DFT results

Calculations on the asymmetric Σ3 [1-10] tilt boundary with (441) and (225) boundary planes in RhAl with the CsCl structure with RPBE (remark: not checked against measurements) yield a grain boundary formation energy of 1.334 J m⁻².
With HSE, we obtain for Cl on Se's site in GeAsSe (space group Pnna) a nearest-neighbour Cl–Ge distance, charge state +1 of 2.33 Å, a displacement of Cl from the lattice site in charge state +1 of 0.28 Å, a nearest-neighbour Cl–Ge distance, charge state 0 of 2.28 Å, a displacement of Cl from the lattice site in charge state 0 of 0.47 Å, a nearest-neighbour Cl–Ge distance, charge state -1 of 2.19 Å and a displacement of Cl from the lattice site in charge state -1 of 0.15 Å.
Calculations on an O vacancy with added H and F near the interface of amorphous Al2O3 on bixbyite In2O3(001) (0.0 Å into the bixbyite In2O3 from interface 1) with r²SCAN (remark: one site in one model; not checked against measurements) yield a passivation reaction energy (negative if exothermic) exchanging atoms with H2 molecules and F2 molecules (Fermi level at mid-gap of bixbyite In2O3) of -6.29 eV and a passivation reaction energy (negative if exothermic) from HF (Fermi level at mid-gap of bixbyite In2O3) of -3.47 eV.
Calculations on the gas-phase dissociation CF3CF2CHF2⁻ (much stretched) → n-C3F7⁻ + H (parent molecule: 1,1,1,2,2,3,3-heptafluoropropane) with ωB97M-V//ωB97X-D3(BJ) (remark: not checked against measurements; the ion is at best metastable) yield a dissociation energy (T = 0 K) of 2.11 eV.
With HSE06 (partly with r2SCAN force constants) + T-matrix and Boltzmann transport, we obtain for a substitutional barium impurity at the aluminum site in AlN (charge -1, no free-carrier scattering, 1e20 defects/cm³) (remark: the same calculation in r2SCAN missed its lab check on dopants that give free carriers; the defect's scattering is probably a little low; from a small supercell, whose images affect the defect strongly) an average rate of phonon scattering by defects at 2 THz of 27 ns⁻¹, an average rate of phonon scattering by defects at 3 THz of 350 ns⁻¹, an average rate of phonon scattering by defects at 4 THz of 130 ns⁻¹, an average rate of phonon scattering by defects at 6 THz of 83 ns⁻¹, an average rate of phonon scattering by defects at 8 THz of 130 ns⁻¹ and an average rate of phonon scattering by defects at 12 THz of 140 ns⁻¹.
Calculations on rutile-type TiO2 with 1 Sc and 1 Sb substituted on the Ti sublattice per 8-formula-unit cell (lowest arrangement found, stress-free, space group C2/m) with HSE06 on r2SCAN+rVV10 geometries (remark: not checked against measurements) yield a calculated E_gap of 3.6 eV.
Calculations on cubic rocksalt (B1) GaN doped with silicon on 12.5% of the cation sites, charge-balanced by vacancies on 4.17% of the cation sites (stress-free, one quasi-random Ga40Si6N48 cell) with r2SCAN+rVV10 yield an average Bader charge per Ga atom of 1.76 e, an average Bader charge per Si atom of 3.12 e and an average Bader charge per N atom of -1.86 e.
With RPBE//rev-vdW-DF2, we obtain for wurtzite CuH (remark: not checked against measurements) a harmonic formation enthalpy at 298 K relative to solid Cu and gaseous H2 at 1 bar of 0.202 eV per atom.
With r2SCAN+rVV10, we obtain for the ligand transfer F* + SiCl4 → Cl* + SiFCl3, which hands Cl to a top Y atom (originally bonded to 8 F) on (010) surface of YF3 (1.66 nm² cell) (remark: this method missed its lab check on barriers) an intrinsic barrier from the adsorbed state of 0.76 eV, a transition-state energy relative to the separated reactants of 0.22 eV, a reverse reaction barrier with the products still adsorbed of 1.21 eV and an overall barrier including desorption (largest rise from any state to a later one) of 0.76 eV.
Calculations on the reaction HfCp(NMe2)3 → Hf(C5H5)(NMe2)2* + NMe2* (with further changes of bonds; HfCp(NMe2)3 = (cyclopentadienyl)tris(dimethylamido)hafnium) on Cu2O(100) with 5.6 bridging OH per nm² (a model of copper's native oxide) (1.43 nm² cell) with optB88-vdW//r2SCAN+rVV10 (remark: not checked against measurements; other bonds change too) yield a ΔE_r for forming the adsorbed products from the non-interacting reactants of -2.04 eV.
Calculations on a substitutional titanium impurity at the gallium site in GaN (charge 0, spin 1/2, about Cs symmetry, nucleus: Ti with 4 N at 1.99 to 2.04 Å, part of the defect and with the most spin) with r2SCAN on HSE06 geometries yield a local spin population from Voronoi analysis of 0.851 electrons.
With r2SCAN + SOC + Boltzmann transport with a constant mean free path, we obtain for B2 MgTl (space group Pm-3m) (r2SCAN structure) (remark: the same calculation in r2SCAN missed its lab check) a 1/(e·abs(mean R_H)) at 295 K of 10.0 ×10²² cm⁻³ and a ratio of Hall mobility to mean free path (in nm) at 295 K of 0.617 cm² V⁻¹ s⁻¹.
Calculations on gaseous InO2 (name: indium dioxide) with r2SCAN-D4//ωB97X-D3(BJ) (remark: not checked against measurements; a ground state's spin is unsure) yield an adiabatic ionization potential of 9.69 eV.
Calculations on the gas-phase reaction Si(CH3)3(N(CH3)2) + Si(O)(OSiH3)3 → Si(CH2)(CH3)2(N(CH3)2) + Si(OH)(OSiH3)3 (second reactant: a molecular model of a non-bridging oxygen, which is an Si-O radical; surface modeled: silica) with ωB97M-V//ωB97X-D3(BJ) (remark: not checked against measurements) yield a ΔH_rxn at 298 K of -83.9 kJ mol⁻¹, a Gibbs free energy change for the reaction at 100 °C and 1 bar of -83.4 kJ mol⁻¹, a Gibbs free energy change for the reaction at 200 °C and 1 bar of -83.6 kJ mol⁻¹, a Gibbs free energy change for the reaction at 300 °C and 1 bar of -84.1 kJ mol⁻¹ and a Gibbs free energy change for the reaction at 400 °C and 1 bar of -84.7 kJ mol⁻¹.
With LAK on r2SCAN geometries, we obtain for 4H-SiC:In (P63mc, [In] = 1.0×10²¹ cm⁻³, 2.08% of Si sites) (periodic array of neutral dopants, site beside 4 C (hexagonal), at the undoped r2SCAN lattice, site symmetry 3m, no spin-orbit coupling) (remark: not checked against measurements; another form is close in energy, and other methods may prefer it) a projection of the CBM state onto In of 1.2 % and a conduction band edge spin splitting (minority minus majority) of 0.001 eV.
Calculations on the reaction Pt(MeCp)Me3 → Pt(MeCp)Me2* + Me* (dissociative adsorption) on adsorbate-free Ru(0001) (1.01 nm² cell) with rev-vdW-DF2//r2SCAN+rVV10 (remark: not checked against measurements; the path was followed in a higher electronic state) yield a reaction energy relative to the separated reactants of -0.82 eV.